| Crystal | Space group | Method | Calculated bandgap energy [eV] |
|---|---|---|---|
| FeCr2S4 | C2/m | HSEsol | 0.0 |